DFT-r2SCAN gives AlSb2Sc5 (space group I4/mcm, #140) a magnitude of e²qQ/h at the Sb site of 148 MHz and a highest nuclear quadrupole resonance frequency of antimony of 40.0 MHz.

DFT-r2SCAN gives BaNi2Si2 (space group Cmcm, #63) a magnitude of e²qQ/h at the Ni site of 10.5 MHz, a highest nuclear quadrupole resonance frequency of nickel of 5.27 MHz, an electric field gradient (EFG) V_zz at silicon nuclei of 3.46 ×10²¹ V/m² and an asymmetry parameter of the electric field gradient at Si of 0.59.